Calculated properties

We ran HSE06@PBE on In₂AlP₂Sb (Imm2) and found that its computed minimum direct energy gap is 0.949 eV.
We ran revPBE+D3(BJ) on the (111) surface of alpha-Sn (slab thickness 3.8 Å, H-passivated) and found that its electron affinity is 4.13 eV.
When the (111) surface of awaruite (Ni₃Fe) (4.0-Å-thick slab) is calculated with DFT (PBEsol), the work function φ is 5.13 eV.
We ran DFT (PBE) on the (010) surface of V₂NbTa₂C₅ (Immm) (8.8-Å-thick slab) and found that its surface energy per unit area is 1.35 J m-2.
When neutral V_{N} (site 1 of 8) in InGaAl₆N₈ (Pm) (periodic cell with 32 atoms) is calculated with DFT (PBEsol), the average outward displacement of the defect's nearest neighbors is -0.063 Å and the max. displacement of host atoms is 0.350 Å.
We ran PET-OMat-S (machine-learned potential) on BaSeS (Cc) and found that its volume is 32.6 A^3/atom.
When the (100) surface of CsAgF₃ (I4/mcm) (6.3-Å-thick slab) is calculated with r2SCAN meta-GGA, the mean nearest-neighbor separation is 2.226 Å, the slab thickness between the outermost nuclei is 5.680 Å and the shortest interatomic distance d_min is 2.002 Å.
When a sheet of InS (C2/m) (2 layers) is calculated with r²SCAN+D4, the electron affinity is 3.68 eV.